## ordered Al0.75Ga0.25N (#215)
CHGNet 0.3.0 (machine-learned potential) results
formation energy referenced to the F-43m phases of GaN and AlN: -13.06 meV atom⁻¹